Simulation summary

GAM run on Zr3FeN (Cmcm) finished: mean density of states in a window of roughly ±0.4 eV centred on E_F = 0.828 states/eV per atom
DFT-HSE06 run on V3C (Cmcm) finished: mean density of states in a window of roughly ±0.2 eV centred on E_F = 0.344 states/eV per atom
DFT-PBEsol run on BaCa(100) (P4/nmm), thickness t = 14.0 Å finished: mean density of states in a window of roughly ±0.2 eV centred on E_F = 1.439 states/eV per atom
PBEsol+SOC run on Pt5Ni (Pm) finished: magnetization M = 0.24 μB per atom
DFT-r2SCAN run on Au3In3Sn2, film, in (110) orientation,, t_film ≈ 10 Å, surface ∥ parent {110}_tet finished: mean density of states in a window of roughly ±0.2 eV centred on E_F = 0.358 states/eV per atom
r2SCAN0 run on BaIrPdO6 (P312) finished: computed maximum bandgap in the neighbourhood of the Fermi energy = 2.656 eV, computed gap between the highest occupied and lowest unoccupied levels = 2.656 eV, maximum local spin moment = 1.390 μ_B
r2SCAN+rVV10 run on Mo4S3Te5 (P1) finished: a = 3.400 Å, unit-cell edge length b = 5.882 Å, c = 14.11 Å
r2SCAN+D3(BJ) run on thortveitite-type lutetium disilicate, point defect Sn_Lu, 1/6 substitution finished: substitution energy = 7.25 eV
DFT-HSE06 run on La4Zr3O12 (R-3), point defect N_O (4-fold site), 1/24 substitution finished: computed maximum bandgap in the neighbourhood of the Fermi energy = 2.170 eV, computed gap between the highest occupied and lowest unoccupied levels = 2.099 eV, total spin magnetic moment of the cell = 1 μ_B, maximum local spin moment = 0.714 μ_B
DFT-r2SCAN run on Mg2AuAg(110) (Fm-3m), thickness t = 9.2 Å finished: mean density of states in a window of roughly ±0.2 eV centred on E_F = 0.348 states/eV per atom
EAM (force field) run on B2 cobalt monoaluminide (Pm-3m) finished: volume = 13.1 Å³ per atom
DFT-r2SCAN run on Ti4Zn (I4/mmm), point defect Ta_Ti (next to 12 Ti), 1/20 substitution finished: mean density of states in a window of roughly ±0.4 eV centred on E_F = 1.138 states/eV per atom
DFT-r2SCAN run on Ti3Ag2 (I4/mmm), point defect Zn_Ag, 1/18 substitution (remark: doubtful: the cells may differ in a second way, such as a distortion that only some of them made, so their differences needn't come from the stated change) finished: substitution energy = -0.31 eV
DFT-r2SCAN run on ZrNb2N3 (P-6m2), point defect C_N (site 1 of 3), 1/24 substitution finished: a = 3.034 Å, c = 16.70 Å, avg. dopant–NN distance (6 neighbors) = 2.227 Å, volumetric strain based on volume per atom = 0.224 %
DFT-r2SCAN run on Au3Ag4 (C2/m) finished: separation of the closest pair of atoms = 2.720 Å
DFT-PBEsol run on BaCo2Ga3 (Cmcm), neutral point defect V_Ga (7-fold site), 24-atom supercell finished: avg. 1NN radial relaxation around the defect (+ outward, − inward) = -0.020 Å, maximum host-atom displacement Δr_max = 0.226 Å
r2SCAN+D3(BJ) run on HfZr2N (Cmc21), neutral Hf vacancy, 32-atom cell finished: mean density of states in a window of roughly ±0.4 eV centred on E_F = 0.694 states/eV per atom
MACE-MPA-0 (machine-learned potential) run on Ta2AuAl (P4/mmm) finished: B_0 = 182 GPa
r2SCAN+rVV10 run on orthorhombic antiperovskite Ba3SiO finished: volume = 30.4 Å³ per atom
DFT-HSE06 run on KTlCdSnTe4(010) (I222), thickness t = 16.8 Å finished: ionisation energy = 6.03 eV
DFT-HSE06 run on HfNbTi2O8 (Immm), neutral point defect V_O (next to 1 Nb and 2 Ti), 36-atom supercell finished: mean density of states in a window of roughly ±0.4 eV centred on E_F = 0.094 states/eV per atom, spin polarization near the Fermi level = 81.09 %, total spin magnetic moment of the cell = 3 μ_B, maximum local spin moment = 0.538 μ_B
DFT-r2SCAN run on RbAgBr3 (I4/m), neutral Br vacancy (4-fold site), 30-atom cell finished: mean density of states in a window of roughly ±0.4 eV centred on E_F = 0.290 states/eV per atom
LMBJ run on Ra2MnF6 (P-3m1) finished: maximum local spin moment = 4.634 μ_B
DFT-PBEsol run on Mg4La2PdAu (Amm2), neutral Mg vacancy (next to 2 Au, 5 La, 4 Mg and 1 Pd), 32-atom cell, from the pure elements finished: defect formation enthalpy ΔH_f = 1.56 eV